Calculated properties

Task: estimate the r²SCAN result for HfGe2SiO8 [Pmmn].
Answer: hole mass (harmonic mean over directions) 1.538 m_e and median energy of the optical transitions 11.12 eV

Q: What does HSE06 give for ordered Mg0.5Zn0.5Na2SiSe4 [Amm2] (at 1 GPa) (remark: doubtful)?
A: The hole mass (harmonic mean over directions) is 0.997 m_e.

Task: estimate the r²SCAN+D3(BJ) result for Cd3Be2STe4 [Cm] (remark: doubtful).
Answer: hole mass (harmonic mean over directions) 0.325 m_e

Q: What does rVV10 give for C3H5NTe2 [P-1] (remark: doubtful)?
A: The hole mass (harmonic mean over directions) is 2.162 m_e.

Q: What does PBEsol give for LiZrIrSi [F-43m]?
A: The hole mass (harmonic mean over directions) is 0.676 m_e, the shear modulus (Hill average) is 80.27 GPa, the Young's modulus (Hill average) is 208.2 GPa, the elastic constant C11 is 243.6 GPa and the elastic constant C12 is 134.3 GPa.

Q: What does PBEsol give for Cd5SeTe4 [I-4m2]?
A: The hole mass (harmonic mean over directions) is 0.140 m_e.

Q: What does PBEsol give for wurtzite BeSe [P63mc]?
A: The hole mass (harmonic mean over directions) is 0.439 m_e.

Q: What does r²SCAN+rVV10 give for PbSn5Te6 [C2/m] (remark: doubtful: the gap is so narrow that the bands may be inverted)?
A: The hole mass (harmonic mean over directions) is 0.037 m_e.

Q: What does r²SCAN give for CaHfN2 [I41/amd]?
A: The hole mass (harmonic mean over directions) is 0.605 m_e and the median energy of the optical transitions is 5.034 eV.

Task: estimate the rev-vdW-DF2 result for CSe2 [P42/mnm] (remark: doubtful).
Answer: hole mass (harmonic mean over directions) 1.553 m_e

Task: estimate the r²SCAN result for ordered SnSe0.5Te0.5 [Pmn21] (+2.4% uniaxial strain along [100], other dimensions held).
Answer: hole mass (harmonic mean over directions) 0.229 m_e

Q: What does PBEsol give for ordered YAgSe0.75S0.25Te [Pm] (+5.4% shear strain between [001] and [010])?
A: The hole mass (harmonic mean over directions) is 0.538 m_e, the energy relative to the unstrained cell is 4.268 meV/atom and the shear stress is 0.941 GPa.

Task: estimate the PBEsol+D3(BJ) result for GaAlPAs [P3m1] (+3% biaxial strain in the (0001) plane, other dimensions held).
Answer: hole mass (harmonic mean over directions) 0.199 m_e, energy relative to the unstrained cell 22.75 meV/atom and mean in-plane stress, positive in tension 5.446 GPa

Task: estimate the SCAN result for CdZn2Se2Te [P3m1] (remark: doubtful: the gap is so narrow that the bands may be inverted).
Answer: hole mass (harmonic mean over directions) 0.234 m_e

Task: estimate the rVV10 result for C2Br3N [P21/c] (at 1.5 GPa).
Answer: hole mass (harmonic mean over directions) 2.094 m_e

Q: What does HSE06 give for alpha-AgGaO2 (remark: doubtful)?
A: The hole mass (harmonic mean over directions) is 0.691 m_e.